Within r2SCAN, Os1 Ru3 Si4 [Im-3m] is found to have a density of 10.11 g/cm³, an energy above competing phases of 16 meV/atom, a cohesive energy of 6.28 eV/atom and a states at Fermi level of 0.12 per eV per atom.
Within r2SCAN+D4, P1 Rh1 S4 [C2/m] is found to have a density of 3.67 g/cm³ and an energy above competing phases of -3 meV/atom.
Cl3 Y1 [P6_3/m] was studied in r2SCAN+rVV10, where its density equals 3.45 g/cm³ and its cohesive energy equals 4.77 eV/atom. Experiment gives Cl3 Y1 (C2/m) a cohesive energy of 4.64 eV per atom (heats of formation). Experiment gives Cl3 Y1 (monoclinic, C2/m) a density of 2.61 g/cm³ (298 K, X-ray density).
Al1 B1 Na2 S4 [P2/c] was studied in r2SCAN+rVV10, where its density equals 2.31 g/cm³, its energy above competing phases equals 17 meV/atom and its cohesive energy equals 4.22 eV/atom.
Within r2SCAN+rVV10, YAgS2 [I41md] is found to have a density of 5.01 g/cm³, an energy above competing phases of 20 meV/atom and a cohesive energy of 4.97 eV/atom.
Ba1 P4 Pd2 [I4/mmm] was studied in r2SCAN, where its density equals 5.64 g/cm³, its energy above competing phases equals 19 meV/atom, its cohesive energy equals 4.16 eV/atom and its states at Fermi level equals 0.24 per eV per atom.
Within r2SCAN, Au1 Rb1 [Pnma] is found to have a density of 6.52 g/cm³, an energy above competing phases of -16 meV/atom and a cohesive energy of 2.41 eV/atom. When Au1 Rb1 (CsCl type, Pm-3m) is measured, the density is 6.78 g/cm³.
Si4 Ta1 W1 [Cmmm] was studied in rev-vdW-DF2, where its density equals 9.35 g/cm³, its energy above competing phases equals 37 meV/atom and its states at Fermi level equals 0.24 per eV per atom.
As2 Ba3 O2 Zn2 [R-3m] was studied in r2SCAN, where its density equals 5.88 g/cm³, its energy above competing phases equals 81 meV/atom and its cohesive energy equals 3.91 eV/atom.
B3 K1 Na2 O6 [P2_1/c] was studied in r2SCAN, where its density equals 2.44 g/cm³, its energy above competing phases equals 15 meV/atom and its cohesive energy equals 5.65 eV/atom.
Within r2SCAN, Li2CaTa2O7 [I4/mmm] is found to have a density of 6.27 g/cm³, an energy above competing phases of 31 meV/atom and a cohesive energy of 6.44 eV/atom.
Na1 O4 Tc1 [P4/nbm] was studied in r2SCAN, where its density equals 3.10 g/cm³, its energy above competing phases equals 128 meV/atom and its cohesive energy equals 4.77 eV/atom.
Rb3AgSn4 [Pmmn] was studied in r2SCAN+rVV10, where its density equals 4.50 g/cm³, its energy above competing phases equals -18 meV/atom and its cohesive energy equals 2.76 eV/atom.
Within r2SCAN, Ca2ZnSn3 [P63/mmc] is found to have a density of 5.03 g/cm³, an energy above competing phases of 31 meV/atom, a cohesive energy of 3.11 eV/atom and a states at Fermi level of 0.10 per eV per atom.
Within PBEsol, ScNbO4 [I41md] is found to have a density of 4.75 g/cm³.
Within r2SCAN, Al1 Ca1 Zn1 [Imma] is found to have a density of 3.62 g/cm³, an energy above competing phases of 15 meV/atom, a cohesive energy of 2.71 eV/atom and a states at Fermi level of 0.39 per eV per atom.
Within r2SCAN+rVV10, Bi3 Ir1 Rh2 Zr3 [P3m1] is found to have a density of 10.98 g/cm³, an energy above competing phases of 0 meV/atom and a cohesive energy of 5.80 eV/atom.
Pb1 S2 Sn1 [Pmc2_1] was studied in r2SCAN+rVV10, where its density equals 6.42 g/cm³, its energy above competing phases equals -2 meV/atom and its cohesive energy equals 3.78 eV/atom. In the lab, Pb1 S2 Sn1 (teallite, Pnma) shows a density of 6.4 g/cm³.
Within r2SCAN, TaNb4Te4 [P-1] is found to have a density of 8.52 g/cm³, an energy above competing phases of 9 meV/atom, a cohesive energy of 5.20 eV/atom and a states at Fermi level of 0.37 per eV per atom.
Within r2SCAN, Li2 Mg1 Pt1 [F-43m] is found to have a density of 6.38 g/cm³, an energy above competing phases of 11 meV/atom, a cohesive energy of 3.18 eV/atom and a states at Fermi level of 0.29 per eV per atom.
CsLaCdTe3 [Cmcm] was studied in r2SCAN+rVV10, where its density equals 5.40 g/cm³, its energy above competing phases equals -20 meV/atom and its cohesive energy equals 3.68 eV/atom. Measurements on it find a density of 5.404 g/cm³ (orthorhombic, calculated from X-ray cell).
alpha-MnTe [P63/mmc] was studied in r2SCAN+rVV10, where its density equals 6.30 g/cm³ and its cohesive energy equals 3.54 eV/atom. In experiments on MnTe (P63/mmc), the density is 6 g/cm³ (hexagonal, 298 K) and the cohesive energy is 585 kJ/mol (heats of formation).
Within r2SCAN+rVV10, C2 Li1 N4 Sc1 [P2/m] is found to have a density of 2.46 g/cm³, an energy above competing phases of -9 meV/atom and a cohesive energy of 5.92 eV/atom.
Ge1 H1 Sc1 [Cmcm] was studied in r2SCAN, where its density equals 4.98 g/cm³, its energy above competing phases equals 35 meV/atom, its cohesive energy equals 4.05 eV/atom and its states at Fermi level equals 0.23 per eV per atom.
Within r2SCAN, Ga1 Nb2 V3 [Amm2] is found to have a density of 7.43 g/cm³, a cohesive energy of 5.14 eV/atom and a states at Fermi level of 0.623 per eV per atom.
CsLiO [Pnma] was studied in r2SCAN, where its density equals 4.44 g/cm³, its energy above competing phases equals 45 meV/atom and its cohesive energy equals 3.20 eV/atom.
Within r2SCAN, Cs1 Lu1 Mg1 S3 [Cmcm] is found to have a density of 4.28 g/cm³, an energy above competing phases of 19 meV/atom and a cohesive energy of 4.53 eV/atom.
S3 Sr1 [P-42_1m] was studied in r2SCAN, where its density equals 3.38 g/cm³ and its energy above competing phases equals 40 meV/atom.
Within r2SCAN, Cu1 Li5 Ni1 Si2 [P2_1/m] is found to have a density of 3.01 g/cm³, an energy above competing phases of 33 meV/atom, a cohesive energy of 3.14 eV/atom and a states at Fermi level of 0.38 per eV per atom.
Within r2SCAN, Ca2PbMoO6 [R3] is found to have a density of 5.70 g/cm³, an energy above competing phases of 50 meV/atom and a cohesive energy of 5.46 eV/atom.
Within r2SCAN+rVV10, C6 Ca2 P1 [P-3m1] is found to have a density of 2.48 g/cm³, an energy above competing phases of -53 meV/atom, a cohesive energy of 6.49 eV/atom and a states at Fermi level of 0.17 per eV per atom.
Within r2SCAN+rVV10, SrAgGe [P63/mmc] is found to have a density of 5.88 g/cm³, an energy above competing phases of 53 meV/atom, a cohesive energy of 3.51 eV/atom and a states at Fermi level of 0.52 per eV per atom.